crystal & space group & system & method & remark & result \\
\hline
an extra Ti atom in amorphous HfO2 & - & charge +4, Fermi level at mid-gap, mean over cells' lowest sites & PBEsol on r2SCAN geometries & not checked against measurements; a learned potential made the glass; this method may prefer other sites & solution energy (against bulk Ti) -3.16 eV; solution energy (against a free Ti atom) -8.98 eV \\
Ru & P6_3/mmc, no. 194 & one sulfur atom captured by a single vacancy, S neighboring 9 Ru, incl. vacancy formation, μ_S from S2(g) & r2SCAN meta-GGA & not checked against measurements & solution energy (without zero-point energy) 1.27 eV; solution energy (with zero-point energy) 1.28 eV \\
Ni1 Si1 & Pnma, no. 62 & Cd_{Si}, rich limits from the elemental reference phases or the onset of spontaneous vacancy formation, neglecting secondary compound phases & PBEsol on r2SCAN geometries & not checked against measurements & solution energy (Ni-rich, Cd from bulk Cd) 0.57 eV; solution energy (Si-rich, Cd from bulk Cd) 1.75 eV \\
an extra Mo atom in amorphous La2Si2O7 & - & charge +4, Fermi level at mid-gap, mean over cells' lowest sites & HSE06 on r2SCAN geometries & not checked against measurements; a learned potential made the glass & solution energy (against a free Mo atom) -5.63 eV \\
an extra Y atom in amorphous TaB2 & - & relaxed from the largest voids, mean over sites & r2SCAN meta-GGA & not checked against measurements; a learned potential made the glass & solution energy (against bulk Y) 0.84 eV \\
Ni2 Si1 & Pnma, no. 62 & Pt_{Si}, rich limits from the elemental reference phases or the onset of spontaneous vacancy formation, neglecting secondary compound phases & PBEsol on r2SCAN geometries & not checked against measurements & solution energy (Ni-rich, Pt from bulk Pt) 0.21 eV; solution energy (Si-rich, Pt from bulk Pt) 2.09 eV \\
borosilicate glass with four B for every 15 Si, containing one interstitial Ni atom & - & q = +2, EF = Eg/2 above the VBM, average of the lowest-energy sites of all cells & HSE06 on r2SCAN geometries & not checked against measurements; the glass is a bond-switching model & solution energy (against a free Ni atom) -0.35 eV \\
Pd2 Si1 & P-62m, no. 189 & Co_{Pd}, lowest-energy inequivalent site & PBEsol on r2SCAN geometries & not checked against measurements & solution energy (against bulk Co and bulk Pd) 0.73 eV \\
Si-rich a-SiN:H with 13 at.% H (Si52N56H16 model) & - & one He atom, at the minimum-energy site of one simulation cell, centre 2.52 Å from the closest atom of the guest-free glass, closest contact He···H = 2.56 Å & r2SCAN on r2SCAN+rVV10 geometries & not checked against measurements; the glass is a bond-switching model & solution energy (from the free gas, negative if bound) 0.03 eV \\
TiSi & Pnma & Ar trapped at a vacancy of Ti, Ar next to 7 Si and 4 Ti, including the vacancy's formation, Ar taken from Ar gas, removed Ti referred to the pure element & r2SCAN meta-GGA & not checked against measurements & solution energy (without zero-point energy) 9.27 eV; solution energy (with zero-point energy) 9.31 eV \\
interstitial Ir in amorphous Zr2Al2O7 & - & total cell charge 0, mean over cells of the lowest-energy site & r2SCAN meta-GGA & not checked against measurements; a learned potential made the glass & solution energy (against bulk Ir) 4.14 eV; solution energy (against a free Ir atom) -2.96 eV \\
C1 W1 & P-6m2, no. 187 & F_{i}, ground-state configuration, F adjacent to 3 W and 6 C, F2 gas as the F reservoir & r2SCAN meta-GGA & not checked against measurements & solution energy (without zero-point energy) 2.29 eV; solution energy (with zero-point energy) 2.39 eV \\
W & Pm-3n & interstitial P, most stable site, P next to 5 W, P taken from P2 gas & PBEsol on rescaled r2SCAN geometries & not checked against measurements & solution energy (without zero-point energy) 2.55 eV; solution energy (with zero-point energy from r2SCAN) 2.61 eV \\
an extra W atom in hydrogenated amorphous carbon (a-C:H) with 36% H & - & charge +2, Fermi level at mid-gap, mean over cells' lowest sites & DD-PBE0 on r2SCAN geometries & not checked against measurements; the glass is a bond-switching model; an electronic state is unsure; the glass settled further in some cells & solution energy (against a free W atom) -0.89 eV \\
V2AlC & P63/mmc & Ge on C's site & r2SCAN meta-GGA & not checked against measurements & solution energy (against bulk Ge and diamond) 5.12 eV \\
Ir1 Si1 & Pnma, no. 62 & Hf_{Si} & PBEsol on r2SCAN geometries & not checked against measurements & solution energy (against bulk Hf and bulk Si) 0.89 eV \\
amorphous Y2O3 & - & one Ar atom, at one cell's lowest site, centred 2.14 Å from the nearest atom of the undisturbed glass, closest contact Ar to Y 2.73 Å & PBE0-D3(BJ) on r2SCAN+rVV10 geometries & not checked against measurements; a learned potential made the glass; bonds of the glass change & solution energy (from the free gas, negative if bound) 1.24 eV \\
Co1 Si1 & P2_13, no. 198 & bound N–vacancy pair, with the vacancy on the Co site,, N with 3 Si and 1 Co neighbors, incl. vacancy formation, μ_N from NH3 with H2 released, μ_Co from pure Co & r2SCAN+rVV10 on rescaled r2SCAN geometries & not checked against measurements & solution energy (without zero-point energy) 4.36 eV; solution energy (with zero-point energy from r2SCAN) 3.94 eV \\
Co_i in a-SiCN:H ([H] = 21 at.%) & - & q = +1, EF = Eg/2 above the VBM, average of the lowest-energy sites of all cells & r2SCAN meta-GGA & not checked against measurements; the glass is a bond-switching model; the guest binds to a flaw of the glass in some cells; the glass settled further in some cells & solution energy (against bulk Co) 0.89 eV; solution energy (against a free Co atom) -3.74 eV \\
interstitial K in amorphous Ir45Ta55 & - & inserted into the largest voids, then relaxed, average over sites & PBEsol on r2SCAN geometries & not checked against measurements; a learned potential made the glass & solution energy (against bulk K) 4.79 eV; solution energy at the easiest hop's saddle (against bulk K) 7.03 eV \\
amorphous LaAlO3 & - & one H2 molecule, at one cell's lowest site, centred 2.4 Å from the nearest atom of the undisturbed glass, closest contact H to O 2.29 Å & r2SCAN+rVV10 & not checked against measurements; a learned potential made the glass & solution energy (from the free gas, negative if bound) 0.08 eV; zero-point correction to the solution energy 0.16 eV \\
B2 Ta1 & P6/mmm, no. 191 & Mn_{B} & optB86b-vdW on r2SCAN geometries & not checked against measurements & solution energy (against bulk Mn and bulk B) 1.16 eV \\
interstitial Ge in amorphous TiO2 & - & q = +4, EF = Eg/2 above the VBM, average of the lowest-energy sites of all cells & HSE06 on r2SCAN geometries & not checked against measurements; a learned potential made the glass & solution energy (against a free Ge atom) -7.51 eV \\
PtAl2 & Fm-3m & Rh on Al's site & RPBE on r2SCAN geometries & not checked against measurements & solution energy (against bulk Rh and bulk Al) 1.19 eV \\